Simulation summary

CrLiP2Se6 (space group C2) by r²SCAN+rVV10 => zz component of the Li electric-field-gradient tensor in its principal axis system -0.016 ×10²¹ V/m², Li-site field-gradient asymmetry parameter 0.32, absolute value of eQV_zz/h at the lithium nucleus 0.016 MHz, highest ν_NQR(Li) 0.008 MHz, zz component of the Cr electric-field-gradient tensor in its principal axis system -0.35 ×10²¹ V/m², Cr-site field-gradient asymmetry parameter 0.45
MgBiO3 (space group R-3) by r²SCAN => zz component of the Mg electric-field-gradient tensor in its principal axis system 1.53 ×10²¹ V/m², Mg-site field-gradient asymmetry parameter 0.00, absolute value of eQV_zz/h at the magnesium nucleus 7.38 MHz, highest ν_NQR(Mg) 2.21 MHz, zz component of the O electric-field-gradient tensor in its principal axis system 9.65 ×10²¹ V/m², O-site field-gradient asymmetry parameter 0.25
TiCs2Br2F4 (space group I4/mmm) by r²SCAN+rVV10 => zz component of the Cs electric-field-gradient tensor in its principal axis system 8.35 ×10²¹ V/m², Cs-site field-gradient asymmetry parameter 0.00, absolute value of eQV_zz/h at the cesium nucleus 0.693 MHz, highest ν_NQR(Cs) 0.148 MHz, zz component of the Ti electric-field-gradient tensor in its principal axis system 10.2 ×10²¹ V/m², Ti-site field-gradient asymmetry parameter 0.00
Sc8P3Te4S (space group R-3m) by r²SCAN => zz component of the P electric-field-gradient tensor in its principal axis system -0.16 ×10²¹ V/m², P-site field-gradient asymmetry parameter 0.51, zz component of the S electric-field-gradient tensor in its principal axis system -0.69 ×10²¹ V/m², S-site field-gradient asymmetry parameter 0.00, absolute value of eQV_zz/h at the sulfur nucleus 1.16 MHz, highest ν_NQR(S) 0.578 MHz
RbTlSe2H2 (space group I4/m) by r²SCAN+rVV10 => zz component of the H electric-field-gradient tensor in its principal axis system 1.50 ×10²¹ V/m², H-site field-gradient asymmetry parameter 0.01, absolute value of eQV_zz/h at the hydrogen nucleus 0.103 MHz, highest ν_NQR(H) 0.078 MHz, zz component of the Se electric-field-gradient tensor in its principal axis system 36.4 ×10²¹ V/m², Se-site field-gradient asymmetry parameter 0.03
InTi8Sb2 (space group C2/m) by r²SCAN => zz component of the In electric-field-gradient tensor in its principal axis system -5.19 ×10²¹ V/m², In-site field-gradient asymmetry parameter 0.80, absolute value of eQV_zz/h at the indium nucleus 96.8 MHz, highest ν_NQR(In) 15.3 MHz, zz component of the Sb electric-field-gradient tensor in its principal axis system 4.11 ×10²¹ V/m², Sb-site field-gradient asymmetry parameter 0.33
MgBr2·6H2O (space group C2/m) by r²SCAN+rVV10 => zz component of the Mg electric-field-gradient tensor in its principal axis system -0.154 ×10²¹ V/m², Mg-site field-gradient asymmetry parameter 0.40, absolute value of eQV_zz/h at the magnesium nucleus 0.743 MHz, highest ν_NQR(Mg) 0.216 MHz, zz component of the Br electric-field-gradient tensor in its principal axis system 4.58 ×10²¹ V/m², Br-site field-gradient asymmetry parameter 0.17
In3Pd4Mg2 (space group P-3m1) by r²SCAN => zz component of the Mg electric-field-gradient tensor in its principal axis system 0.52 ×10²¹ V/m², Mg-site field-gradient asymmetry parameter 0.00, absolute value of eQV_zz/h at the magnesium nucleus 2.49 MHz, highest ν_NQR(Mg) 0.747 MHz